harmonic transition-state theory on RPBE//rev-vdW-DF2 gives the reaction CH3CHO* + O* → CH2CHO* + OH* on Ru(0001) a base-10 logarithm of the per-site forward rate constant in s⁻¹ at 200 °C and unit coverages of 2.6, a base-10 logarithm of the per-site forward rate constant in s⁻¹ at 300 °C and unit coverages of 4.5, a base-10 logarithm of the per-site forward rate constant in s⁻¹ at 400 °C and unit coverages of 5.8 and a log10 kb (s⁻¹ per site, unit coverages) at 300 °C of 7.4. harmonic transition-state theory on RPBE//rev-vdW-DF2 predicts that the reaction MoO2Cl2* → MoO2Cl* + Cl* on Mo(321) precovered with 10.8 H per nm² (1.11 nm² cell) (remark: a pose with a barely broken bond is lower; an adsorbed state may be short-lived; it may split as it lands; the layer rearranges into a higher form than its reference, and a lower one may exist; may be too fast, as any rise to the separated fragments isn't counted) has a log10 of the forward rate constant in s⁻¹ at 200 °C of 13.0, a log10 of the forward rate constant in s⁻¹ at 300 °C of 13.1 and a log10 of the forward rate constant in s⁻¹ at 400 °C of 13.1. harmonic transition-state theory on rev-vdW-DF2 predicts that the reaction CH3CH(CH3)OH* → CH3C(CH3)OH* + H* on Rh(111) (remark: this method missed its lab check on barriers) has a log10 of the forward rate constant in s⁻¹ at 200 °C of 5.6, a log10 of the forward rate constant in s⁻¹ at 300 °C of 6.8, a log10 of the forward rate constant in s⁻¹ at 400 °C of 7.7, a log10 kb (s⁻¹ per site, unit coverages) at 300 °C of 5.6 and a base-10 logarithm of the reactive sticking coefficient at 300 °C of -2.9. harmonic transition-state theory on r²SCAN+rVV10//rev-vdW-DF2 predicts that the reaction CH4* → CH3* + H* on Ir(111) (remark: the same calculation in rev-vdW-DF2 missed its lab check on barriers) has a log10 of the forward rate constant in s⁻¹ at 200 °C of 6.6, a log10 of the forward rate constant in s⁻¹ at 300 °C of 7.3, a log10 of the forward rate constant in s⁻¹ at 400 °C of 7.8, a log10 kb (s⁻¹ per site, unit coverages) at 300 °C of 6.5 and a base-10 logarithm of the reactive sticking coefficient at 300 °C of -3.7.